Computed values

With r2SCAN+rVV10, we obtain for Sc2Ge2Te5 [P-3m1] a volume per atom of 28 A^3/atom.